First-principles data

## ordered Cd$_{0.25}$Hg$_{0.75}$Te (#38)
PBE0 results
remark: doubtful: it includes the strain energy of another functional's geometry
mixing energy relative to CdTe and HgTe in the P42/mnm structure: -0.857 meV per atom